Simulation summary

crystal	system	theory	remark	result
the aqueous oxidation of the Zn-S bond of Zn(OH)(H2O)2-SH (a cluster model of ZnS) by H2O2	3 further explicit waters, etchant at 1 mol/L, multistep oxidation	ωB97M-V/SMD//B3LYP-D4	this method missed its lab check; probably too high, as this functional overestimates saddles with a long O-O bond; the metal has fewer neighbors than in many solids, so may react far more easily than its film; the metal may hold too few waters; ωB97M-V's barriers on metals are below measured ones	gas-phase electronic contribution to the activation free energy at 25 °C 137.6 kJ/mol; implicit solvation contribution to the free energy barrier at 25 °C 0.4 kJ/mol; ΔZPE‡ at 25 °C -11.9 kJ/mol; thermal enthalpy component of the free energy barrier at 25 °C 0.8 kJ/mol; entropic barrier −TΔS‡ at 25 °C -0.7 kJ/mol
aqueous oxidation of an edge SiF2-Si linkage in an H-terminated 10-atom Si cluster that represents the (100) surface, by H2O2 in the presence of HF	3 more explicit waters, c(etchant) = 1 mol/L, etchant preassembled, oxidation in multiple steps	ωB97M-V/SMD//B3LYP-D4	this method missed its lab check	gas-phase electronic contribution to the activation free energy at 25 °C 17.6 kJ/mol; implicit solvation contribution to the free energy barrier at 25 °C -15.6 kJ/mol; ΔZPE‡ at 25 °C -1.3 kJ/mol; thermal enthalpy component of the free energy barrier at 25 °C -0.2 kJ/mol; entropic barrier −TΔS‡ at 25 °C 58.0 kJ/mol
HF-mediated Sc–N bond scission in the ScN model cluster ScF2(H2O)-NHSc(OH)2(H2O) in water	3 added explicit waters, c(etchant) = 1 mol/L, via initial addition of the new group to the metal	ωB97M-V/SMD//B3LYP-D4	this method missed its lab check; the metal has fewer neighbors than in many solids, so may react far more easily than its film; the metal may hold too few waters; ωB97M-V's barriers on metals are below measured ones; forms with a further bridge, which can be much lower, were left out	gas-phase electronic contribution to the activation free energy at 25 °C 67.7 kJ/mol; implicit solvation contribution to the free energy barrier at 25 °C -16.7 kJ/mol; ΔZPE‡ at 25 °C -1.5 kJ/mol; thermal enthalpy component of the free energy barrier at 25 °C -4.9 kJ/mol; entropic barrier −TΔS‡ at 25 °C 9.8 kJ/mol
wet-etch step in which aqueous H2PO4⁻ breaks the Si-N bond of the SiCN cluster model Si(CH3)(OH)2-NHSiH3	3 extra explicit H2O, [etchant] = 1 M, associative pathway	ωB97M-V/SMD//B3LYP-D4	this method missed its lab check; ωB97M-V's Si-N barriers are far below those from measured etch rates	gas-phase electronic contribution to the activation free energy at 25 °C -23.5 kJ/mol; implicit solvation contribution to the free energy barrier at 25 °C 9.5 kJ/mol; ΔZPE‡ at 25 °C 18.4 kJ/mol; thermal enthalpy component of the free energy barrier at 25 °C -4.4 kJ/mol; entropic barrier −TΔS‡ at 25 °C 64.4 kJ/mol
In–N bond cleavage by aqueous H3PO4 in [In(OH)3–NH2]⁻ (a cluster model of InN in alkaline solution)	3 added explicit waters, c(etchant) = 1 mol/L, via initial addition of the new group to the metal	ωB97M-V/SMD//B3LYP-D4	this method missed its lab check; the metal has fewer neighbors than in many solids, so may react far more easily than its film; the metal may hold too few waters; ωB97M-V's barriers on metals are below measured ones	gas-phase electronic contribution to the activation free energy at 25 °C -14.0 kJ/mol; implicit solvation contribution to the free energy barrier at 25 °C 66.8 kJ/mol; thermal enthalpy component of the free energy barrier at 25 °C -0.6 kJ/mol; entropic barrier −TΔS‡ at 25 °C 2.0 kJ/mol
aqueous cleavage of the Si-C bond of Si(OH)2-CH2 in the ring Si(OH)2CH2(SiH2CH2) (a cluster model of SiC or SiCO) by HF	3 extra explicit H2O, [etchant] = 1 M, associative pathway	ωB97M-V/SMD//B3LYP-D4	this method missed its lab check	gas-phase electronic contribution to the activation free energy at 25 °C 78.3 kJ/mol; implicit solvation contribution to the free energy barrier at 25 °C -42.9 kJ/mol; ΔZPE‡ at 25 °C 6.3 kJ/mol; thermal enthalpy component of the free energy barrier at 25 °C -2.7 kJ/mol; entropic barrier −TΔS‡ at 25 °C 56.9 kJ/mol
wet-etch step in which aqueous HF2⁻ breaks the Si-Ge bond of the SiGe cluster model SiF3-Ge(SiH3)3	3 extra explicit H2O, [etchant] = 1 M, associative pathway	ωB97M-V/SMD//B3LYP-D4	this method missed its lab check; the vibrations don't confirm a saddle; ωB97M-V's barriers for Ge and SiGe are far above those from measured etch rates	gas-phase electronic contribution to the activation free energy at 25 °C -92.3 kJ/mol; implicit solvation contribution to the free energy barrier at 25 °C 50.6 kJ/mol; ΔZPE‡ at 25 °C 7.0 kJ/mol; thermal enthalpy component of the free energy barrier at 25 °C 1.7 kJ/mol; entropic barrier −TΔS‡ at 25 °C 52.7 kJ/mol
HF2⁻ attack on the phosphosilicate glass (PSG) model cluster PO(OH)2-OPO(OH)2 in water with rupture of the P–O bond	3 extra explicit H2O, [etchant] = 1 M, associative pathway	ωB97M-V/SMD//B3LYP-D4	this method missed its lab check	gas-phase electronic contribution to the activation free energy at 25 °C 92.1 kJ/mol; implicit solvation contribution to the free energy barrier at 25 °C -8.9 kJ/mol; ΔZPE‡ at 25 °C 2.7 kJ/mol; thermal enthalpy component of the free energy barrier at 25 °C -1.9 kJ/mol; entropic barrier −TΔS‡ at 25 °C 4.4 kJ/mol
HF-mediated Zr–O bond scission in the ZrO2 model cluster Zr(OH)3-OZr(OH)3 in water	no explicit water beyond the model, etchant concentration 1 mol·L⁻¹, initial binding of the new group at the metal	ωB97M-V/SMD//B3LYP-D4	this method missed its lab check; the metal has fewer neighbors than in many solids, so may react far more easily than its film; the metal may hold too few waters; ωB97M-V's barriers on metals are below measured ones; forms with a further bridge, which can be much lower, were left out	gas-phase electronic contribution to the activation free energy at 25 °C 50.8 kJ/mol; implicit solvation contribution to the free energy barrier at 25 °C 24.1 kJ/mol; ΔZPE‡ at 25 °C -12.1 kJ/mol; thermal enthalpy component of the free energy barrier at 25 °C -2.3 kJ/mol; entropic barrier −TΔS‡ at 25 °C 4.1 kJ/mol
Si(OH)2O(SiH2O)2 ring + H2PO4⁻ reaction (aqueous, Si-O cleavage at Si(OH)2-O, strained SiO2 cluster model)	3 extra explicit H2O, [etchant] = 1 M, associative pathway	ωB97M-V/SMD//B3LYP-D4	this method missed its lab check	gas-phase electronic contribution to the activation free energy at 25 °C -158.3 kJ/mol; implicit solvation contribution to the free energy barrier at 25 °C 154.7 kJ/mol; ΔZPE‡ at 25 °C 4.8 kJ/mol; thermal enthalpy component of the free energy barrier at 25 °C -2.1 kJ/mol; entropic barrier −TΔS‡ at 25 °C 60.4 kJ/mol
the aqueous cleavage of the Sn-N bond of SnF3-NHSn(OH)3 (a cluster model of the oxidised surface of a nitride of Sn) by HF2⁻	3 further explicit waters, etchant at 1 mol/L, a path on which the metal first binds the new group	ωB97M-V/SMD//B3LYP-D4	this method missed its lab check; the metal has fewer neighbors than in many solids, so may react far more easily than its film; the metal may hold too few waters; ωB97M-V's barriers on metals are below measured ones; forms with a further bridge, which can be much lower, were left out	gas-phase electronic contribution to the activation free energy at 25 °C 183.8 kJ/mol; implicit solvation contribution to the free energy barrier at 25 °C -70.6 kJ/mol; ΔZPE‡ at 25 °C -6.2 kJ/mol; thermal enthalpy component of the free energy barrier at 25 °C -0.5 kJ/mol; entropic barrier −TΔS‡ at 25 °C 2.6 kJ/mol
F⁻-mediated splitting of SiH2(OH)-GeH3 (SiGe model cluster) at its Si–Ge bond under aqueous conditions	3 extra explicit H2O, [etchant] = 1 M, associative pathway	ωB97M-V/SMD//B3LYP-D4	this method missed its lab check; rough, as its top isn't a saddle; ωB97M-V's barriers for Ge and SiGe are far above those from measured etch rates	gas-phase electronic contribution to the activation free energy at 25 °C -111.7 kJ/mol; implicit solvation contribution to the free energy barrier at 25 °C 74.9 kJ/mol; ΔZPE‡ at 25 °C 12.1 kJ/mol
H2O2 cleavage of the Al-N bond in AlCl2(H2O)-NHAl(OH)2(H2O), a cluster model of AlN, in aqueous solution, with the O-O bond of H2O2 left intact	3 added explicit waters, c(etchant) = 1 mol/L, via initial addition of the new group to the metal	ωB97M-V/SMD//B3LYP-D4	this method missed its lab check; the metal has fewer neighbors than in many solids, so may react far more easily than its film; the metal may hold too few waters; ωB97M-V's barriers on metals are below measured ones; forms with a further bridge, which can be much lower, were left out	gas-phase electronic contribution to the activation free energy at 25 °C 78.7 kJ/mol; implicit solvation contribution to the free energy barrier at 25 °C -2.4 kJ/mol; ΔZPE‡ at 25 °C -1.5 kJ/mol; thermal enthalpy component of the free energy barrier at 25 °C -1.6 kJ/mol; entropic barrier −TΔS‡ at 25 °C 3.8 kJ/mol
H2O2 cleavage of the In-N bond in In(OH)F(H2O)-NHIn(OH)2(H2O), a cluster model of InN, in aqueous solution, with the O-O bond of H2O2 left intact	3 added explicit waters, c(etchant) = 1 mol/L, via initial addition of the new group to the metal	ωB97M-V/SMD//B3LYP-D4	this method missed its lab check; the metal has fewer neighbors than in many solids, so may react far more easily than its film; the metal may hold too few waters; ωB97M-V's barriers on metals are below measured ones; forms with a further bridge, which can be much lower, were left out	gas-phase electronic contribution to the activation free energy at 25 °C 59.8 kJ/mol; implicit solvation contribution to the free energy barrier at 25 °C 8.4 kJ/mol; ΔZPE‡ at 25 °C -2.5 kJ/mol; thermal enthalpy component of the free energy barrier at 25 °C -3.8 kJ/mol; entropic barrier −TΔS‡ at 25 °C 7.9 kJ/mol
the aqueous cleavage of the Ge-N bond of GeF3-NH2 (a cluster model of the oxidised surface of a nitride of Ge) by HF	3 further explicit waters, etchant at 1 mol/L, associative path	ωB97M-V/SMD//B3LYP-D4	this method missed its lab check	gas-phase electronic contribution to the activation free energy at 25 °C 102.4 kJ/mol; implicit solvation contribution to the free energy barrier at 25 °C -3.5 kJ/mol; ΔZPE‡ at 25 °C -6.3 kJ/mol; thermal enthalpy component of the free energy barrier at 25 °C -1.4 kJ/mol; entropic barrier −TΔS‡ at 25 °C 2.0 kJ/mol
the aqueous cleavage of the Si-O bond of Si(OH)3-OSn(OH)3 (a cluster model of a silicate of Sn) by water	3 further explicit waters, in pure water, associative path	ωB97M-V/SMD//B3LYP-D4	this method missed its lab check; the metal has fewer neighbors than in many solids, so may react far more easily than its film; the metal may hold too few waters; forms with a further bridge, which can be much lower, were left out	gas-phase electronic contribution to the activation free energy at 25 °C 87.4 kJ/mol; implicit solvation contribution to the free energy barrier at 25 °C -30.6 kJ/mol; ΔZPE‡ at 25 °C -3.8 kJ/mol; thermal enthalpy component of the free energy barrier at 25 °C -4.9 kJ/mol; entropic barrier −TΔS‡ at 25 °C 10.4 kJ/mol
bond-breaking attack by aqueous H2O2, whose O–O bond stays intact, on the Ga–O bond of the Ga-silicate model cluster Ga(OH)2(H2O)–OSi(OH)3	3 added explicit waters, c(etchant) = 1 mol/L, via initial addition of the new group to the metal	ωB97M-V/SMD//B3LYP-D4	this method missed its lab check; the metal has fewer neighbors than in many solids, so may react far more easily than its film; the metal may hold too few waters; ωB97M-V's barriers on metals are below measured ones; forms with a further bridge, which can be much lower, were left out	gas-phase electronic contribution to the activation free energy at 25 °C 51.1 kJ/mol; implicit solvation contribution to the free energy barrier at 25 °C -6.2 kJ/mol; ΔZPE‡ at 25 °C -1.0 kJ/mol; thermal enthalpy component of the free energy barrier at 25 °C -1.9 kJ/mol; entropic barrier −TΔS‡ at 25 °C 3.8 kJ/mol
wet-etch step in which aqueous OH⁻ breaks the Si-O bond of the SiO2 cluster model Si(OSiH3)(OH)2-OSiH3	no extra explicit H2O, [etchant] = 1 M, associative mechanism	ωB97M-V/SMD//B3LYP-D4	this method missed its lab check; with so few waters the barrier may be far off	gas-phase electronic contribution to the activation free energy at 25 °C 13.7 kJ/mol; implicit solvation contribution to the free energy barrier at 25 °C 37.5 kJ/mol; ΔZPE‡ at 25 °C -0.3 kJ/mol; thermal enthalpy component of the free energy barrier at 25 °C -3.6 kJ/mol; entropic barrier −TΔS‡ at 25 °C 8.6 kJ/mol
wet-etch step in which aqueous HF2⁻ breaks the Ge-O bond of the GeO2 cluster model Ge(OH)3-OGe(OH)3	2 extra explicit H2O, [etchant] = 1 M, associative pathway	ωB97M-V/SMD//B3LYP-D4	this method missed its lab check	gas-phase electronic contribution to the activation free energy at 25 °C 38.2 kJ/mol; implicit solvation contribution to the free energy barrier at 25 °C -27.5 kJ/mol; ΔZPE‡ at 25 °C -1.8 kJ/mol; thermal enthalpy component of the free energy barrier at 25 °C -2.3 kJ/mol; entropic barrier −TΔS‡ at 25 °C 6.7 kJ/mol
reaction Si(OSiH3)2F-OSiH3 + CH3COOH (aq, Si-O cleavage, SiO2 cluster model)	3 extra explicit H2O, [etchant] = 1 M, associative pathway	ωB97M-V/SMD//B3LYP-D4	this method missed its lab check	gas-phase electronic contribution to the activation free energy at 25 °C 19.3 kJ/mol; implicit solvation contribution to the free energy barrier at 25 °C -6.7 kJ/mol; ΔZPE‡ at 25 °C 4.5 kJ/mol; thermal enthalpy component of the free energy barrier at 25 °C 0.4 kJ/mol; entropic barrier −TΔS‡ at 25 °C 58.4 kJ/mol
reaction in which HO2⁻ in water oxidizes the silicon–silicon bond of the Si model cluster SiF3-SiH2F	microsolvated by 3 additional H2O, c(etchant) = 1 mol/L, oxidation in multiple steps	ωB97M-V/SMD//B3LYP-D4	this method missed its lab check	gas-phase electronic contribution to the activation free energy at 25 °C 56.9 kJ/mol; implicit solvation contribution to the free energy barrier at 25 °C -3.9 kJ/mol; ΔZPE‡ at 25 °C -10.3 kJ/mol; thermal enthalpy component of the free energy barrier at 25 °C -2.5 kJ/mol; entropic barrier −TΔS‡ at 25 °C 6.9 kJ/mol
aqueous reaction Si(OH)F2-NHSiH3 + H2F3⁻ (Si–N scission, SiN_x cluster model)	3 extra explicit H2O, [etchant] = 1 M, associative pathway	ωB97M-V/SMD//B3LYP-D4	this method missed its lab check; ωB97M-V's Si-N barriers are far below those from measured etch rates	gas-phase electronic contribution to the activation free energy at 25 °C -107.1 kJ/mol; implicit solvation contribution to the free energy barrier at 25 °C 59.8 kJ/mol; ΔZPE‡ at 25 °C 12.4 kJ/mol; thermal enthalpy component of the free energy barrier at 25 °C -2.0 kJ/mol; entropic barrier −TΔS‡ at 25 °C 60.8 kJ/mol
reaction in which HCl cleaves the Ti–N bond of Ti(OH)3-NHTi(OH)3, a model fragment of an oxidised titanium nitride surface, in an aqueous medium	3 additional explicit water molecules, 1 M preassociated etchant, incoming ligand binds to the metal first	ωB97M-V/SMD//B3LYP-D4	this method missed its lab check; rough, as its top isn't a saddle; the metal has fewer neighbors than in many solids, so may react far more easily than its film; the metal may hold too few waters; ωB97M-V's barriers on metals are below measured ones; forms with a further bridge, which can be much lower, were left out	gas-phase electronic contribution to the activation free energy at 25 °C 40.9 kJ/mol; implicit solvation contribution to the free energy barrier at 25 °C -5.0 kJ/mol; ΔZPE‡ at 25 °C -9.8 kJ/mol; thermal enthalpy component of the free energy barrier at 25 °C 1.0 kJ/mol; entropic barrier −TΔS‡ at 25 °C -2.1 kJ/mol
aqueous-phase oxidation of Si(GeH3)3-GeH3 (a model cluster for SiGe) with H2SO5 at the Si-Ge bond	3 extra waters included explicitly, relative to the preassociated etchant at 1 M, single-step oxidation path	ωB97M-V/SMD//B3LYP-D4	this method missed its lab check; probably too high, as this functional overestimates saddles with a long O-O bond; ωB97M-V's barriers for Ge and SiGe are far above those from measured etch rates	gas-phase electronic contribution to the activation free energy at 25 °C 67.6 kJ/mol; implicit solvation contribution to the free energy barrier at 25 °C 25.0 kJ/mol; ΔZPE‡ at 25 °C -5.6 kJ/mol; thermal enthalpy component of the free energy barrier at 25 °C 3.9 kJ/mol; entropic barrier −TΔS‡ at 25 °C 49.2 kJ/mol